Simulation summary

| Formula | Symmetry | Functional | Calculated electronic band gap [eV] |
|---|---|---|---|
| Mg2PtIrO8 | Cmmm | r2SCAN | 0.0 |